Calculated properties

With PBEsol, we obtain for YZrTaO₆ (#102) (on the lattice of ScZrTaO6) (remark: without LO-TO splitting) a highest phonon wavenumber at q = 0 (without LO–TO splitting) of 879 1/cm.
With r2SCAN, we obtain for ordered Al₀.₅Ga₁.₅Se₂Te (#8) (remark: without LO-TO splitting) a highest phonon wavenumber at q = 0 (without LO–TO splitting) of 394 1/cm.
Calculations on ordered CdS₀.₂₅Te₀.₇₅ (#38) with PBEsol (remark: without LO-TO splitting) yield a highest phonon wavenumber at q = 0 (without LO–TO splitting) of 243 1/cm.
Calculations on SrCa₂LaNi (#123) (-2.25% biaxial strain in the (100) plane) with PBEsol (remark: without LO-TO splitting) yield a highest phonon wavenumber at q = 0 (without LO–TO splitting) of 217 1/cm.
Calculations on V2MoO8 (Cmm2) (+1% uniaxial strain along [001]) with PBEsol (remark: without LO-TO splitting) yield a highest phonon wavenumber at q = 0 (without LO–TO splitting) of 978 1/cm.
Calculations on BiAlF₆ (#148) (at 16 GPa) with r2SCAN (remark: without LO-TO splitting) yield a highest phonon wavenumber at q = 0 (without LO–TO splitting) of 659 1/cm.
With MACE-MPA-0 (machine-learned potential), we obtain for W₂SO₅ (#99) (remark: doubtful: it relaxed to a cell whose proportions differ from the given one's by over 8%; without LO-TO splitting) a highest phonon wavenumber at q = 0 (without LO–TO splitting) of 1001 1/cm.
With PBEsol, we obtain for Y₂Co₂In (#71) (on the lattice of Y2Ir2In) (remark: without LO-TO splitting) a highest phonon wavenumber at q = 0 (without LO–TO splitting) of 219 1/cm.
With PBEsol, we obtain for MoSiSb (#107) (remark: without LO-TO splitting) a highest phonon wavenumber at q = 0 (without LO–TO splitting) of 309 1/cm.
With r2SCAN+rVV10, we obtain for CrGa₂O₄ (#164) (remark: without LO-TO splitting) a highest phonon wavenumber at q = 0 (without LO–TO splitting) of 602 1/cm.
With PBEsol, we obtain for Ti₄C₅ (#87) (remark: without LO-TO splitting) a highest phonon wavenumber at q = 0 (without LO–TO splitting) of 616 1/cm.
Calculations on ordered Si₀.₁₂₅Ge₀.₈₇₅ (#115) (-3% uniaxial strain along [110]) with LDA (remark: without LO-TO splitting) yield a highest phonon wavenumber at q = 0 (without LO–TO splitting) of 394 1/cm.
With HSE06, we obtain for ordered Ba₀.₅Ca₁.₅Zn (#99) (remark: without LO-TO splitting) a highest phonon wavenumber at q = 0 (without LO–TO splitting) of 167 1/cm.
Calculations on dipotassium ditelluride (#55) (-2.4% biaxial strain in the (001) plane, other dimensions held) with r2SCAN (remark: without LO-TO splitting) yield a highest phonon wavenumber at q = 0 (without LO–TO splitting) of 159 1/cm.
Calculations on triclinic CaGe₂O₅ (+2% biaxial strain in the (100) plane) with r2SCAN (remark: without LO-TO splitting) yield a highest phonon wavenumber at q = 0 (without LO–TO splitting) of 840 1/cm.
Calculations on KAuH₂ (#71) with vdW-DF-cx (remark: without LO-TO splitting) yield a highest phonon wavenumber at q = 0 (without LO–TO splitting) of 1261 1/cm.